DFT results

| Formula | Theory | Remark | Gibbs adsorption energy within the harmonic approximation at 200 °C and 10 Pa [eV] | Gibbs adsorption energy within the harmonic approximation at 300 °C and 10 Pa [eV] | Gibbs adsorption energy within the harmonic approximation at 400 °C and 10 Pa [eV] |
|---|---|---|---|---|---|
| CH3(ads) on Ir(100) | rev-vdW-DF2 | this method missed its lab check on binding energies | -1.13 | -0.88 | -0.64 |